Calculated properties

## 2H-MoS2 (P63/mmc, #194), Re–vacancy defect pair (Re(Mo)–Va(S)), 2H polytype, at the measured lattice, charge +1, atom: Re with 5 S at 2.34 to 2.37 Å, part of the defect
DFT (r2SCAN) results
ground-state Bader charge of Re: 0.72 e

## TiB2 (P6/mmm), Re migration by the vacancy mechanism, on Ti's site, paired with a vacancy of Ti
DFT (r2SCAN) results
Bader charge of Re in the lowest-energy configuration: 0.65 e
magnetic moment of Re in the lowest-energy state: 0 μ_B
ΔV_rel (ground state): -3.5 Å3
closest Re-B contact in the lowest-energy structure: 2.35 Å
closest Re-Ti contact in the lowest-energy structure: 3.01 Å

## MoSi2 (I4/mmm), cleavage through a sheet of Re on Mo sites in the (001) plane, C11b structure, 2.44 Re per nm² or 1 per 4 primitive cells of the plane, neutral cell, cut between atomic planes 1.33 Å apart, with Si outermost on both sides, with Re on the relaxed surface after cleaving
DFT (r2SCAN) results
Bader charge on Re: -0.84 e
minimum Re-Si distance: 2.52 Å
signed perpendicular distance Δz of Re above the outermost atom of the host: -1.29 Å

## AlN, Re atom occupying an Al lattice site (Re(Al)), charge +4, atom: Re with 4 N at 1.83 Å, part of the defect
DFT (r2SCAN) results
ground-state Bader charge of Re: 2.24 e

## hexagonal NbSi2 (P6222, #180), Re atom occupying a Si lattice site (Re(Si))
DFT (r2SCAN) results
Bader charge on Re: -0.64 e
magnetic moment on the Re atom: 0 μ_B
relaxation volume ΔV_rel: 4.6 Å3
minimum Re-Si distance: 2.58 Å
minimum Re-Nb distance: 2.65 Å

## orthorhombic Si2Ti (Cmcm, #63), Re atom occupying a Ti lattice site (Re(Ti))
DFT (r2SCAN) results
Bader charge on Re: -0.49 e
magnetic moment on the Re atom: 0 μ_B
relaxation volume ΔV_rel: -2.2 Å3
minimum Re-Si distance: 2.57 Å

## Re on W's site in amorphous W50Si20N30, mean over sites
DFT (r2SCAN) results
remark: a learned potential made the glass
Bader charge on the Re atom: 0.37 e
Bader region volume of the Re atom: 15.9 Å3
local magnetic moment of Re: 0 μ_B
distance from Re to its nearest neighbor: 2.03 Å

## an extra Re atom in amorphous Ni50Ta50, relaxed from the largest voids, mean over sites
DFT (r2SCAN) results
remark: a learned potential made the glass
Bader charge of Re at the saddle point of the lowest-barrier hop: -1.01 e
QTAIM atomic volume of Re at the saddle point of the hop with the smallest migration barrier: 19.3 Å3
local magnetic moment of Re at the transition state of the lowest-barrier jump: 0 μ_B
NN distance of Re (saddle point, lowest-barrier hop): 2.43 Å

## orthorhombic IrSi (Pnma, #62), Re atom occupying a Si lattice site (Re(Si))
DFT (r2SCAN) results
Bader charge on Re: 0.83 e
magnetic moment on the Re atom: 0 μ_B
relaxation volume ΔV_rel: 6.7 Å3
minimum Re-Ir distance: 2.42 Å
minimum Re-Si distance: 2.80 Å

## an extra Re atom in amorphous W2C, relaxed from the largest voids, mean over sites
DFT (r2SCAN) results
remark: a learned potential made the glass
Bader charge of Re at the saddle point of the lowest-barrier hop: 0.12 e
QTAIM atomic volume of Re at the saddle point of the hop with the smallest migration barrier: 15.2 Å3
local magnetic moment of Re at the transition state of the lowest-barrier jump: 0 μ_B
NN distance of Re (saddle point, lowest-barrier hop): 2.06 Å

## CoSi2 (Fm-3m), cleavage through a sheet of Re on Co sites in the (111) plane, fluorite-type structure, 2.05 Re per nm² or 1 per 4 primitive cells of the plane, neutral cell, cut between atomic planes 1.53 Å apart, with Si outermost on both sides, with Re in the crystal before cleaving
DFT (r2SCAN) results
Bader charge on Re: -1.27 e
minimum Re-Si distance: 2.463 Å
dilation normal to the plane of the sheet: 0.16 Å